Calculated properties

Ni3VTi4 (space group P4/mmm) was studied in r²SCAN, where its occupation n_3d per Ti atom equals 2.9, its titanium 3d band centre (filled states only, Fermi level at zero) equals -2.07 eV, its occupation n_3d per V atom equals 3.9, its vanadium 3d band centre (filled states only, Fermi level at zero) equals -1.62 eV, its occupation n_3d per Ni atom equals 8.8 and its nickel 3d band centre (filled states only, Fermi level at zero) equals -2.64 eV.

Within r²SCAN, WLaBO6 (space group P21) is found to have an occupation n_5d per La atom of 1.0, an occupied La 5d band centre relative to the VBM of -2.79 eV, an occupation n_4f per La atom of 0.2, an occupied La 4f band centre relative to the VBM of -1.78 eV, an occupation n_5d per W atom of 3.1 and an occupied W 5d band centre relative to the VBM of -3.61 eV.

C16H23N3O5 (space group P1) was studied in r2SCAN+rVV10, where its occupation n_2p per N atom equals 3.6 and its occupied N 2p band centre relative to the VBM equals -5.41 eV.

Zn2EuGe2 (space group I4/mmm) was studied in r²SCAN, where its occupation n_5d per Eu atom equals 1.9, its europium 5d band centre (filled states only, Fermi level at zero) equals -4.05 eV, its occupation n_4f per Eu atom equals 6.9, its europium 4f band centre (filled states only, Fermi level at zero) equals -0.61 eV, its occupation n_3d per Zn atom equals 9.9 and its zinc 3d band centre (filled states only, Fermi level at zero) equals -8.13 eV.

Within r2SCAN+rVV10, BaAl2(CO3)2(OH)4·3H2O (space group P-1) is found to have an occupation n_2p per C atom of 1.4, an occupied C 2p band centre relative to the VBM of -5.51 eV, an occupation n_2p per O atom of 5.0 and an occupied O 2p band centre relative to the VBM of -2.98 eV.

Within r2SCAN+U+rVV10, CoSb2F12 (space group P-1) is found to have an occupation n_2p per F atom of 5.6 and an occupied F 2p band centre relative to the VBM of -3.27 eV.

LiPdI4O12 (space group P-1) was studied in r2SCAN+rVV10, where its occupation n_4d per Pd atom equals 8.1, its occupied Pd 4d band centre relative to the VBM equals -3.09 eV, its occupation n_5p per I atom equals 2.2, its occupied I 5p band centre relative to the VBM equals -5.81 eV, its occupation n_2p per O atom equals 4.9 and its occupied O 2p band centre relative to the VBM equals -3.23 eV.

Within r²SCAN, Nb2Ti3Ge4 (space group Pnma) is found to have an occupation n_3d per Ti atom of 3.0, a titanium 3d band centre (filled states only, Fermi level at zero) of -1.98 eV, an occupation n_4d per Nb atom of 4.3, a niobium 4d band centre (filled states only, Fermi level at zero) of -2.45 eV, an occupation n_4s per Ge atom of 1.3 and a germanium 4s band centre (filled states only, Fermi level at zero) of -9.53 eV.

Within r²SCAN, CuAu5Ga4 (space group C2/m) is found to have an occupation n_4p per Ga atom of 2.2 and a gallium 4p band centre (filled states only, Fermi level at zero) of -3.93 eV.

Within r²SCAN, ZnY4Se2S (space group P2/m) is found to have an occupation n_4d per Y atom of 2.2, an yttrium 4d band centre (filled states only, Fermi level at zero) of -2.76 eV, an occupation n_3d per Zn atom of 9.9, a zinc 3d band centre (filled states only, Fermi level at zero) of -7.23 eV, an occupation n_4p per Se atom of 4.6 and a selenium 4p band centre (filled states only, Fermi level at zero) of -4.64 eV.

Within r²SCAN, Zn7Cu5Sc (space group Imm2) is found to have an occupation n_3d per Sc atom of 2.1, a scandium 3d band centre (filled states only, Fermi level at zero) of -1.81 eV, an occupation n_3d per Cu atom of 9.8, a copper 3d band centre (filled states only, Fermi level at zero) of -3.36 eV, an occupation n_3d per Zn atom of 10 and a zinc 3d band centre (filled states only, Fermi level at zero) of -7.57 eV.

Ru4ScY3 (space group P4/mmm) was studied in r²SCAN, where its occupation n_4d per Y atom equals 2.1, its yttrium 4d band centre (filled states only, Fermi level at zero) equals -1.83 eV, its occupation n_3d per Sc atom equals 1.7, its scandium 3d band centre (filled states only, Fermi level at zero) equals -1.67 eV, its occupation n_4d per Ru atom equals 7.5 and its ruthenium 4d band centre (filled states only, Fermi level at zero) equals -1.45 eV.

Ga3Pd2Ba2 (space group C2/m) was studied in r²SCAN, where its occupation n_5p per Ba atom equals 5.9, its barium 5p band centre (filled states only, Fermi level at zero) equals -14.06 eV, its occupation n_4d per Pd atom equals 9.4, its palladium 4d band centre (filled states only, Fermi level at zero) equals -3.29 eV, its occupation n_4s per Ga atom equals 1.3 and its gallium 4s band centre (filled states only, Fermi level at zero) equals -6.18 eV.

MgFeNpO6 (space group P-31c) was studied in r2SCAN+U, where its occupation n_3d per Fe atom equals 5.6, its occupied Fe 3d band centre relative to the VBM equals -5.98 eV, its occupation n_6d per Np atom equals 1.7, its occupied Np 6d band centre relative to the VBM equals -3.79 eV, its occupation n_5f per Np atom equals 3.5 and its occupied Np 5f band centre relative to the VBM equals -2.18 eV.

Within r2SCAN+rVV10, Y6PTe5 (space group C2/m) is found to have an occupation n_4d per Y atom of 2.2, an occupation n_3p per P atom of 3.8, a phosphorus 3p band centre (filled states only, Fermi level at zero) of -3.62 eV, an occupation n_5s per Te atom of 1.6, a tellurium 5s band centre (filled states only, Fermi level at zero) of -12.60 eV and an occupation n_5p per Te atom of 4.6.

PdLuGe (space group Imm2) was studied in r²SCAN, where its occupation n_4s per Ge atom equals 1.3, its germanium 4s band centre (filled states only, Fermi level at zero) equals -9.13 eV, its occupation n_4p per Ge atom equals 3.1 and its germanium 4p band centre (filled states only, Fermi level at zero) equals -3.17 eV.

Ru2GdB2 (space group Fddd) was studied in r²SCAN, where its occupation n_2p per B atom equals 2.3 and its boron 2p band centre (filled states only, Fermi level at zero) equals -3.27 eV.

ordered Sn0.25Ge0.75Te (space group R3m) was studied in r2SCAN+rVV10, where its occupation n_5s per Te atom equals 1.8, its occupied Te 5s band centre relative to the VBM equals -11.96 eV, its occupation n_5p per Te atom equals 4.1 and its occupied Te 5p band centre relative to the VBM equals -3.57 eV.

Within r²SCAN, Pu2CuTlS4 (space group Cmcm) is found to have an occupation n_5f per Pu atom of 5.3, an occupied Pu 5f band centre relative to the VBM of -0.85 eV, an occupation n_3p per S atom of 4.6 and an occupied S 3p band centre relative to the VBM of -3.39 eV.

NiHf6Ge2 (space group P-62m) was studied in r²SCAN, where its occupation n_4p per Ge atom equals 3.1 and its germanium 4p band centre (filled states only, Fermi level at zero) equals -2.88 eV.

Within r²SCAN, Bi2WTi4 (space group I4/mcm) is found to have an occupation n_6p per Bi atom of 3.8 and a bismuth 6p band centre (filled states only, Fermi level at zero) of -2.81 eV.

Re3Cs5S7 (space group Cm) was studied in r2SCAN+rVV10, where its occupation n_5p per Cs atom equals 6.0, its occupied Cs 5p band centre relative to the VBM equals -8.75 eV, its occupation n_5d per Re atom equals 5.5, its occupied Re 5d band centre relative to the VBM equals -3.29 eV, its occupation n_3p per S atom equals 4.8 and its occupied S 3p band centre relative to the VBM equals -2.48 eV.

Within r2SCAN+rVV10, C12H9Br2IN2Zn (space group P-1) is found to have an occupation n_2p per N atom of 3.6, an occupied N 2p band centre relative to the VBM of -5.03 eV, an occupation n_1s per H atom of 0.7, an occupied H 1s band centre relative to the VBM of -6.11 eV, an occupation n_3d per Zn atom of 10 and an occupied Zn 3d band centre relative to the VBM of -5.47 eV.

Within r²SCAN, GaPdV6 (space group Pm-3) is found to have an occupation n_3d per V atom of 3.9, a vanadium 3d band centre (filled states only, Fermi level at zero) of -1.58 eV, an occupation n_4d per Pd atom of 9.1, a palladium 4d band centre (filled states only, Fermi level at zero) of -4.51 eV, an occupation n_4s per Ga atom of 1.2 and a gallium 4s band centre (filled states only, Fermi level at zero) of -7.43 eV.